- NbWMo in Fmm2: PBEsol density of states within about 0.2 eV of the Fermi level 0.504 states/eV per atom, mean Fermi velocity 7.574 10⁵ m/s
- Ru3Rh in Pmmn, (010) facet, 6.5 Å film: PBE density of states within about 0.2 eV of the Fermi level 1.408 states/eV per atom
- Zr3CN2 in P-3m1: PBEsol density of states within about 0.2 eV of the Fermi level 0.302 states/eV per atom
- rutile vanadium dioxide in P42/mnm, (100) facet, 9.1 Å film: PBEsol density of states within about 0.2 eV of the Fermi level 0.463 states/eV per atom, spin polarisation near the Fermi level 80.69 %, largest spin moment on one atom 1.338 μB
- RuIrGaAl in P4mm, (110) facet, 6.3 Å film: MS2 density of states within about 0.2 eV of the Fermi level 0.770 states/eV per atom
- IrCoSi4 in P4/mmm, (101) surface, 12.8 Å film: PBEsol density of states within about 0.2 eV of the Fermi level 0.346 states/eV per atom
- NbTaC in P3m1, (11-20) surface, 6.3 Å film: r2SCAN density of states within about 0.2 eV of the Fermi level 0.859 states/eV per atom
- rutile tungsten dioxide in P42/mnm, (100) facet, 7.5 Å film: revPBE density of states within about 0.2 eV of the Fermi level 0.407 states/eV per atom